monoclinic Y3PtSi3 (C2/m) by DFT (r2SCAN) -> B0 105 GPa
monoclinic CsGaS3 (P2_1/c) by r2SCAN+rVV10 -> B0 16 GPa